Simulation summary

amorphous oxide of In and Zn in the atomic ratio 2:1, In atom (bonded to 5 O; to 6 O without the defect; 2.41 Å from the defect) at an O vacancy (charge +2; the missing O was bonded to 4 In; nearest metals In at 2.3 Å, In at 2.4 Å, In at 2.5 Å, In at 2.8 Å and Zn at 3.4 Å) by HSE06 on r2SCAN geometries (remark: such values missed their lab check, which had only other elements; a learned potential made the glass; the sign means little, as η is near 1) -> ¹¹⁵In quadrupole coupling C_Q (eQV_zz/h) 192 MHz